Relaxed structures from a DFT study of these cases:
- interstitial Cl in Ni2Al3 (P-3m1)
- a neutral Al vacancy in Ni2Al3 (P-3m1); the lowest of the inequivalent Al sites
- Cl trapped at a vacancy of Al in Ni2Al3 (P-3m1); the lowest of the inequivalent Al sites
- a neutral Ni vacancy in Ni2Al3 (P-3m1)
- Cl trapped at a vacancy of Ni in Ni2Al3 (P-3m1)
- Cl migration by the interstitial mechanism in Ni2Al3 (P-3m1)

They can include metastable forms, forms that only their symmetry keeps from distorting, and reference structures, such as a clean host or a free molecule. Many lattices were held, and may come from another functional. Learned potentials proposed many of the starting structures, and made any amorphous part.

A supercell (53 Al, 1 Cl and 36 Ni atoms), relaxed in r2SCAN:
90
Lattice="-6.0015 3.465 -9.7319 -6.0015 -3.465 9.7319 0 6.93 9.7319" pbc="T T T"
Al -5.999 3.464 -4.856
Ni -8.005 2.306 -4.153
Ni -4.02 2.322 -4.158
Ni -5.999 5.781 -4.153
Al -10.001 1.144 -3.164
Al -6.048 1.135 -3.161
Al -8.002 4.621 -3.154
Al -4.005 4.67 -3.161
Al -5.99 8.09 -3.164
Cl -2.374 1.35 -2.755
Al -8.012 2.317 -1.709
Al -4.204 2.428 -1.662
Al -6.012 5.781 -1.709
Ni -10 1.151 -0.711
Ni -6.008 1.159 -0.712
Ni -8.006 4.623 -0.716
Ni -4.007 4.625 -0.712
Ni -5.996 8.086 -0.711
Ni -1.994 1.153 -0.599
Al -11.996 -0.003 0.009
Al -9.995 3.469 0.02
Al -8 6.922 0.022
Al -4.019 -0.004 0.063
Al -6.033 3.484 0.088
Al -2.006 3.484 0.06
Ni -8.009 2.303 0.717
Ni -4.011 2.317 0.725
Ni -5.998 5.785 0.717
Al -10.001 1.151 1.713
Al -6.014 1.15 1.716
Al -1.998 1.155 1.748
Al -8.018 4.629 1.71
Al -4.002 4.635 1.716
Al -5.996 8.087 1.713
Al -7.997 2.329 3.149
Al -6.016 5.762 3.148
Al -4.007 2.314 3.152
Ni -5.99 1.166 4.14
Ni -8.003 4.621 4.146
Ni -4.003 4.606 4.14
Ni -9.993 1.15 4.153
Ni -1.991 1.15 4.156
Ni -5.992 8.081 4.153
Al -7.975 0.011 4.776
Al -3.983 0.007 4.842
Al -1.996 3.448 4.843
Al -3.998 6.903 4.769
Al -9.998 3.467 4.857
Al -6.003 3.467 4.873
Al -8.001 6.927 4.857
Ni -5.925 -1.117 5.541
Ni -1.994 5.692 5.541
Ni -7.999 2.306 5.578
Ni -4.001 2.311 5.577
Ni -9.996 5.772 5.577
Ni -5.995 5.777 5.578
Al -6.006 1.147 6.568
Al -7.998 4.619 6.573
Al -3.997 4.628 6.568
Al -5.917 -1.124 8.018
Al -7.993 2.311 8.022
Al -4.006 2.313 8.016
Al -1.984 5.684 8.02
Al -9.993 5.77 8.017
Al -5.996 5.769 8.022
Ni -6.005 1.147 9.016
Ni -7.999 4.62 9.01
Ni -3.994 4.628 9.016
Al -9.999 3.469 9.727
Al -5.999 3.464 9.727
Al -8.003 6.927 9.727
Ni -6.002 -1.153 10.442
Ni -7.999 2.323 10.446
Ni -4.005 2.313 10.441
Ni -9.999 5.774 10.442
Ni -6.01 5.767 10.447
Ni -2.001 5.776 10.442
Al -5.991 1.153 11.441
Al -8.007 4.623 11.434
Al -3.993 4.613 11.441
Al -5.989 -1.16 12.886
Al -7.982 2.304 12.874
Al -4.005 2.313 12.886
Al -10.001 5.776 12.88
Al -5.985 5.763 12.874
Al -1.989 5.768 12.886
Ni -7.998 4.619 13.844
Ni -5.987 1.152 13.869
Ni -3.99 4.611 13.869
Al -6.012 3.473 14.625

A supercell (54 Al, 1 Cl and 35 Ni atoms), relaxed in r2SCAN:
90
Lattice="-6.0015 3.465 -9.7319 -6.0015 -3.465 9.7319 0 6.93 9.7319" pbc="T T T"
Al -6.029 3.481 -5.085
Ni -7.961 2.313 -4.157
Ni -5.983 5.738 -4.157
Cl -3.999 2.307 -3.459
Al -10.004 1.156 -3.159
Al -7.998 4.618 -3.161
Al -6.003 8.085 -3.159
Al -8.027 2.348 -1.694
Al -6.047 5.777 -1.694
Al -4.003 2.312 -1.34
Ni -6.017 1.148 -0.694
Ni -1.988 1.148 -0.694
Ni -10.004 1.164 -0.722
Ni -8.007 4.623 -0.712
Ni -4.002 4.637 -0.694
Ni -6.01 8.082 -0.722
Al -10.004 3.467 0.014
Al -8.005 6.93 0.014
Al -4.002 -0.018 0.051
Al -6.019 3.475 0.052
Al -1.986 3.475 0.052
Ni -8.007 2.308 0.718
Ni -6.002 5.78 0.718
Ni -4.003 2.311 0.869
Al -6.019 1.146 1.735
Al -1.986 1.147 1.735
Al -10.004 1.15 1.704
Al -8.019 4.63 1.703
Al -4.002 4.639 1.734
Al -5.998 8.089 1.703
Al -7.991 2.353 3.14
Al -6.033 5.744 3.14
Al -4.002 2.311 3.204
Ni -10.004 1.216 4.113
Ni -6.055 8.055 4.113
Ni -5.979 1.169 4.155
Ni -2.025 1.169 4.155
Ni -7.993 4.615 4.152
Ni -4.002 4.593 4.155
Al -7.976 0.016 4.645
Al -4.002 6.9 4.645
Al -10.004 3.502 4.812
Al -8.035 6.912 4.812
Al -4.002 -0.008 4.898
Al -6.01 3.47 4.898
Al -1.994 3.47 4.898
Ni -6.044 -1.153 5.574
Ni -8.022 2.273 5.574
Ni -4.002 2.311 5.601
Ni -10.003 5.775 5.577
Ni -5.98 5.811 5.574
Ni -2.024 5.811 5.574
Al -6.008 1.153 6.571
Al -10.004 1.413 6.612
Al -8.002 4.62 6.573
Al -4.002 4.627 6.571
Al -6.226 7.957 6.612
Al -5.98 -1.116 8.038
Al -7.959 2.312 8.038
Al -4.002 2.311 8.022
Al -5.982 5.737 8.038
Al -2.023 5.737 8.038
Al -10.004 5.776 8.016
Ni -5.999 1.158 9.02
Ni -7.996 4.617 9.011
Ni -4.002 4.617 9.02
Al -10.004 3.477 9.731
Al -6.001 3.465 9.747
Al -11.996 6.926 9.73
Al -8.013 6.925 9.731
Ni -5.999 -1.157 10.449
Ni -8.003 2.315 10.449
Ni -4.002 2.311 10.446
Ni -10.004 5.776 10.439
Ni -6.007 5.774 10.449
Ni -1.998 5.774 10.449
Al -5.986 1.164 11.434
Al -8.008 4.624 11.435
Al -4.001 4.602 11.434
Al -6.015 -1.112 12.872
Al -7.972 2.279 12.872
Al -4.002 2.311 12.881
Al -10.004 5.776 12.889
Al -5.959 5.765 12.872
Al -2.044 5.765 12.872
Ni -7.95 4.59 13.845
Ni -6.012 1.15 13.884
Ni -4.002 4.632 13.884
Al -5.97 3.447 14.544
Al -7.78 4.491 16.344
